First-principles data

| formula | symmetry | case | method | remark | cleavage energy Ecl [J m⁻²] |
|---|---|---|---|---|---|
| Mo2SSe3 | Pmc2_1, #26 | 2D sheet, 1 layer thick | MACE-MPA-0+D3(BJ) (machine-learned potential) | - | 0.50 |
| HfSeTe | P-3m1 | sheet, 3 layers | r2SCAN+D3(BJ) | - | 0.35 |
| HfZrSSe3 | Cm, #8 | 2D sheet, 1 layer thick | r2SCAN+D3(BJ) | - | 0.33 |
| Ag2WSe4 | I-42m, #121 | 2D sheet, 2-layer | rVV10 | - | 0.40 |
| ThOHCl | R-3m, #166 | 2D sheet, 3-layer | MACE-MPA-0+D3(BJ) (machine-learned potential) | - | 0.39 |
| CrSeBr | Pmmn, #59 | 2D sheet, 1 layer thick | r2SCAN+rVV10 | - | 0.25 |
| OsTlOCl4 | C2/m | sheet, 2 layers | DFT-LDA | doubtful | 0.32 |
| InGaSe3 | P21/m | sheet, 3 layers | PET-OMAD-S+D3(BJ) (machine-learned potential) | - | 0.18 |
| Bi2S2Te | R-3m, #166 | 2D sheet, 3-layer | MACE-MPA-0+D3(BJ) (machine-learned potential) | - | 0.29 |
| LiCdI3 | C2/m | sheet, 2 layers | r2SCAN+D3(BJ) | - | 0.19 |
| HfSnPtS6 | P312 | sheet, 4 layers | r2SCAN+rVV10 | - | 0.28 |
| HgTeSe2 | C2/m | sheet, 3 layers | DFT-LDA | - | 0.52 |